Computed values

Within HSE, neutral antisite Na on the Li sublattice in NaLiBa2H6 in P4/mmm, No. 123 (40-atom cell, from the pure elements) (remark: doubtful: it includes the strain energy of another functional's geometry) is found to have a formation energy of 0.9 eV.
A neutral Ge vacancy in Sc2GeSe in R-3m, No. 166 (28-atom cell, from the pure elements) was studied in HSE (remark: doubtful: it includes the strain energy of another functional's geometry), where its formation energy equals 2.1 eV.
Within GGA-PBEsol, a neutral C vacancy (site 4 of 5) in NbSi4C5 in R3m, No. 160 (40-atom cell, from the pure elements) is found to have a formation energy of 1.5 eV.
Within HSE, a neutral Mg vacancy in MgVSiO5 in Cc, No. 9 (32-atom cell, from the pure elements) (remark: doubtful: it includes the strain energy of another functional's geometry) is found to have a formation energy of 6.3 eV.